With DFT (r2SCAN), we obtain for P substituting for Si at the (011) twin boundary in MnP-type NiSi (1.51 solute atoms per nm²) (remark: not checked against measurements) a segregation energy from the same sort of site in bulk NiSi (negative if bound) (most stable site) of -0.11 eV.